DFT results

| crystal | space group | case | functional | remark | result |
|---|---|---|---|---|---|
| Cl_O defect in amorphous InGaZnO4 with a low mass density of 4.75 g cm⁻³ | - | charge -1, as a chloride ion, with two electrons trapped near it, with Cl bonded to In at 2.46 Å | DFT-r2SCAN | a learned potential made the glass; the ion has left its site, so it's more like an interstitial near a neutral vacancy | largest harmonic vibrational wavenumber with only the defect atoms free to move 248 cm-1; Bader charge on that Cl atom -0.68 e |
| (101)-oriented α-cristobalite SiO2 with 4.9 single surface silanol groups per square nanometer | - | etch step (*O)TiF3 + HF(g) → *OH + TiF4(g) (HF breaking the last Ti-O back bond; once the site has reacted with 2 HF; Ti in place of the reacting Si atom; the site also has a dative bond to *OH), periodic slab with a lateral area of 1.63 nm² | r²SCAN+rVV10 | not checked against measurements; a better way to the gas may need less | desorption energy of the gas-phase product 0.68 eV |
| reaction MoCp(CO)2(NO)(g) + 2/3 CH3CH2OH(g) → Mo(s) + 5/6 CpH(g) + 1/6 CH2CHCCH(g) + 2/3 CH3CHO(g) + 3/2 CO2(g) + 2/3 HCN(g) + 1/6 N2(g) | - | - | ωB97M-V with measured sublimation enthalpies | this method missed its lab check | reaction enthalpy at 298 K -1.52 eV |
| initially bare anatase TiO2(101), after adsorbing 2.6 HBr per nm² | - | 1.16 nm² cell | RPBE//r²SCAN+rVV10 | - | E_vac(modified) − E_vac(unmodified), each relative to the potential deep in the slab 0.64 eV |
| clean TiN(100) | - | reaction [C4H10N]* + MoO2Cl2 → Cl* + [C4H10N]MoO2Cl* at a full inhibitor layer of butylamine (bound by BuNH2 → C4H10N* + ½ H2; 5.6 per nm²), lateral cell area: 1.78 nm² | optB88-vdW//r²SCAN+rVV10 | not checked against measurements | reaction energy before product desorption, relative to the separated reactants -3.25 eV; reaction energy between isolated reactants and isolated products 0.45 eV |
| Pb-substituted m-phase ZrO2 (P21/c) with a Pb cation fraction of 6.25% and a compensating O-vacancy fraction of 3.12% | - | zero external stress, random alloy modelled by one Zr30Pb2O62 SQS | DFT-PBEsol | - | mean static relative permittivity at constant strain 22.5; lowest principal static dielectric constant at constant strain 19.0; intermediate principal low-frequency dielectric constant at constant strain, ionic plus electronic 22.9; largest principal static ε_r at constant strain 25.5 |
| gas-phase dissociative ionization e⁻ + GeMe(NMe2) → GeMe⁺ + NMe2 + 2 e⁻ | - | - | PBE0-D3(BJ)//ωB97X-D3(BJ) | not checked against measurements | thermochemical onset at 0 K 10.19 eV |
| the reaction CH3CH2CHC* → CH3CHCHC* + H* on Co(0001) | - | - | rev-vdW-DF2 | - | C-H bond length in the transition state (breaking bond) 1.46 angstrom; rigid-slab imaginary frequency at the first-order saddle point, given as a positive number 676 cm-1; net adsorbate charge at the transition state from Bader analysis -0.60 e; zero-point energy correction to the forward activation energy -0.15 eV |
| boron-doped HfO2 in the polar Pca2_1 phase, B on 6.25% of cation sites with compensating V_O on 1.56% of O sites | - | zero external stress, random alloy modelled by one Hf30B2O63 SQS | r²SCAN+rVV10 | - | Z*(B), mean 2.44 e; Z*(Hf), mean 5.16 e; Z*(O), mean -2.54 e |
| V2N | P-31m | W migration by the vacancy mechanism, on V's site, paired with a vacancy of V | RPBE on r²SCAN geometries | not checked against measurements | E_b(solute–vacancy), with E_b > 0 for attraction 0.26 eV |
| interstitial O in amorphous In-Ga-Zn oxide (In:Ga:Zn = 3:1:2) | - | at a site where it rests at charge 0 as a peroxide ion, with O bonded to In at 2.12 Å, In at 2.20 Å, and O bonded to Zn at 2.03 Å, In at 2.19 Å, In at 2.27 Å | DFT-r2SCAN | a learned potential made the glass; not checked against measurements, and a related check on crystals missed; a single hole may be bound too weakly; one site in one model | E_c − ε(−1/0) 0.87 eV; E_c − ε(−2/−1) 0.50 eV; acceptor ionization energy (−1/0) 0.30 eV; ε(−2/−1) − E_v 0.68 eV |
| bare (111) slab of bixbyite-phase In2O3 | - | N atom (in C2H6N; bonded to 2 C, and to 2 In of the surface) of the adsorbed product of the step SiMe3(NMe2) → SiMe3* + NMe2*, θ = 0.56 nm⁻² | PBEsol ΔSCF on r²SCAN+rVV10 geometries | its lab check passed, but had no case like this; the product may have lower forms | N 1s core-level binding energy (CLBE, from the surface's pre-adsorption vacuum level, aligned to one measured peak) 403.12 eV |